{"formula": "O(2×2)/Ru(0001) surface with hcp-site O at 1/4 ML coverage", "case": "Zn atom (in C2H5Zn; bonded to C, and to 3 Ru of the surface) of the adsorbed product of the step ZnEt2 → ZnEt* + Et*, θ = 0.99 nm⁻²", "xc": "RPBE ΔSCF on r2SCAN+rVV10 geometries", "remark": "not checked against measurements; the product may have lower forms", "core-level Zn 2p3/2 binding-energy shift (relative to Zn bonded to 2 C in gaseous ZnEt2, after adding the adsorbate-free surface's work function) [eV]": -2.16}
{"formula": "gaseous NiCl2(PH3)⁻", "case": "doublet, anion of: dichloro(phosphine)nickel", "xc": "ωB97X-D3(BJ)", "min. Ni-Cl distance (centre to ligand) [Å]": 2.234, "max. central atom-ligand distance d(Ni-Cl) [Å]": 2.255, "d(Ni–P) [Å]": 2.178, "Cl-Ni-Cl bond angle [deg]": 146, "minimum Cl-Ni-P angle [deg]": 100, "largest chlorine–nickel–phosphorus bond angle [deg]": 114}